| compound | case | theory | remark | binding energy versus interstitial H 4.7 Å into amorphous InGaZnO4, positive if bound, p-type limit with E_F at the a-InGaZnO4 VBM [eV] | E_B, positive when bound, relative to interstitial H 4.7 Å deep in amorphous InGaZnO4, E_F at the centre of the amorphous InGaZnO4 gap [eV] | binding energy (positive if bound) relative to interstitial H 4.7 Å into the amorphous InGaZnO4, Fermi level at the CBM of amorphous InGaZnO4 [eV] |
|---|---|---|---|---|---|---|
| silicon on the gallium site with added hydrogen near the interface of a-Al2O3 on a-InGaZnO4 | in the amorphous InGaZnO4, 2.1 Å away from interface 1 | HSE | one site in one model; includes a wider rearrangement of the stack; not checked against measurements | 0.25 | 0.25 | 0.25 |